[r²SCAN ΔSCF on r²SCAN+rVV10 geometries] hydroxylated (0001) surface of wurtzite ZnO with 5.6 bridging OH groups per nm², surface Zn atom (bonded to 3 O, and to N of the adsorbate; 1.1 Å below the adsorbate-free surface's top heavy atom) beside the adsorbed product of the step O-In(NMe2)2* + H2O → O-In(NMe2)(OH)* + HNMe2 (earlier: In(NMe2)3 monomer binds at O-H and loses NMe2 as HNMe2), adsorbate coverage of 0.92 per nm² (remark: its lab check passed, but had no case like this; the slab has an unscreened polarization field; the slab's own field lowers the top's lines by roughly 0.2 eV against the substrate's; the product may have lower forms): core-level Zn 2p3/2 binding-energy shift (relative to the substrate's own line) = 0.24 eV, initial-state part of the Zn 2p3/2 shift (relative to the substrate's own line) = 0.25 eV